Crystal & Symmetry & System & Method & Remark & Result & expt. \\
\hline
Ag2GeS3 & Cc & - & PET-OMAD-S (machine-learned potential) & - & elastic Debye temperature 220.0 K & - \\
In3Ga3B2As8 & Pm & Mg(In) (site 1 of 3), site fraction 1/6 & r²SCAN & - & lattice constant a 7.022 Å; lattice constant b 3.871 Å; lattice constant c 13.15 Å; mean distance from the doped site to its 4 nearest neighbours 2.557 Å; change in volume per atom -0.808 % & - \\
CoPd & P-6m2 & - & PBEsol & - & net moment 1.09 μB per atom & CoPd (phase not stated): saturation moment per atom 1.16 μB \\
BaRh2P2 & I4/mmm & Ir(Rh), site fraction 1/10 & r²SCAN & - & substitution energy 0.24 eV & - \\
GeSi6C & Amm2 & neutral V(Si) (next to 1 C), 64-atom supercell, referenced to the pure elements & r2SCAN+rVV10 & - & defect formation energy 2.07 eV & - \\
Cu2Al(001) surface & Cmcm & 8.5 Å thick film & PBEsol & - & work function 4.76 eV & - \\
BaZnO2(100) surface & Pna21 & 9.5 Å thick film & GAM & doubtful: it includes the strain energy of another functional's geometry & surface energy 0.49 J/m² & - \\
In3Ga5Sb8 & P-4m2 & - & r²SCAN & - & lattice constant a 8.898 Å; lattice constant c 6.291 Å & - \\